Computed values

B3LYP-D4/C-PCM with 12 explicit outer waters predicts that aqueous [CrO3(C2H5NO2)] (tetrahedral, singlet, ligand bound by 1 carboxyl O, protonated at amine N; ligand, in any protonation state: glycinate) has a mean bond length from Cr to the ligand's carboxyl O of 1.854 Å, a mean bond length from Cr to oxo of 1.595 Å, a number of hydrogen bonds donated to the outer waters of 2 and a number of hydrogen bonds accepted from the outer waters of 4.